According to r2SCAN, SnLiRbCl6 [P312] (at p = 3 GPa) has a unit-cell parameter a of 6.380 Å, a c of 6.649 Å, a crystallographic density Dx of 3.003 g/cm³, an average nearest-neighbor distance ⟨dNN⟩ of 2.509 Å, a min. Sn–1NN distance of 2.433 Å and a maximum first-shell Sn–neighbour separation r_max of 2.433 Å.
According to vdW-DF-cx, GaAlSrPo4 [I222] has a formation energy of -0.53 eV per atom.
According to PBEsol, cubic zinc peroxide (biaxial ε∥ = +1%, (110) plane) (remark: without LO-TO splitting) has a maximum zone-center phonon frequency (no LO-TO splitting) of 864 1/cm.
According to HSE06, Ga3AgBa [I-4m2] has a cell volume per atom of 23.1 Å^3/atom.
At the r2SCAN+D3(BJ) level, PbCdSeTe [P3m1] (in the CdSnSeTe lattice) (remark: doubtful: the gap is so narrow that the bands may be crossed or inverted) shows a calculated VBM–CBM gap of 0.09 eV.
At the PBEsol level, SnHg2GeP4 [I-4] shows a cell volume per atom of 23.5 Å^3/atom.
At the LDA level, MnCu4In [F-43m] shows a cell volume per atom of 12.8 Å^3/atom.
According to r2SCAN, α-PtTi (under uniaxial strain of +4.5% in the [001] direction, other dimensions fixed) (remark: without LO-TO splitting) has a maximum zone-center phonon frequency (no LO-TO splitting) of 241 1/cm.
At the HSE06 level, BaPtIrGe2 [I-4m2] shows a DOS near EF (about ±0.2 eV) of 0.322 states/eV per atom.
According to PBEsol, Sc3C [P63/mcm] has a compression modulus of 57 GPa.
According to MACE-MPA-0 (machine-learned potential), Cd2Ir [Fm-3m] has a cell volume per atom of 22.0 Å^3/atom.
According to PET-OMAD-S (machine-learned potential), MgCs2Br4 [I4/mmm] has a compression modulus of 17 GPa.
According to HSE06+D3, BClBrI [P21/m] (at p = 2 GPa) has a cell volume per atom of 28.5 Å^3/atom.
At the rev-vdW-DF2 level, CdNi6Ta [P4/mmm] (in the TaNi6In lattice) shows a DOS near EF (about ±0.2 eV) of 0.890 states/eV per atom.
According to r2SCAN, AuCaSb [P63mc] (under uniaxial strain of +2.4% in the [1-100] direction, other dimensions fixed) (remark: without LO-TO splitting) has a maximum zone-center phonon frequency (no LO-TO splitting) of 207 1/cm.
At the HSE06 level, CdNaCs2F6 [Fm-3m] (biaxial ε∥ = +1.2%, (001) plane) shows a cell volume per atom of 18.4 Å^3/atom.